Simulation summary

Compound; Space group; System; Functional; Remark; Result
SiS₂; P2₁/c; Si vacancy defect (Vac(Si)), in the growth limit that most favours this defect; r2SCAN+rVV10 with HSE06 band edges; further charges may be stable; E_f(q = -4, EF = E_VBM) 16.05 eV
m-ZrO₂; -; substitutional Ga on the Zr site neighboring substitutional Si on the Zr site (Ga(Zr)–Si(Zr)); PBE0; "the host may rearrange around Ga_Zr–Si_Zr(+2); the host may rearrange around Ga_Zr(+1)"; complex binding energy (Ga(Zr)• + Si(Zr)• → (Ga(Zr)-Si(Zr))••, positive if bound) 0.63 eV
Sr₂ZnN₂; I4/mmm; -; r²SCAN; -; theoretical Eg (direct) 1.14 eV
(0001) MnRuAs surface; P6̄2m; Mn₃As termination above Ru₃As₂; r²SCAN; -; work function 3.37 eV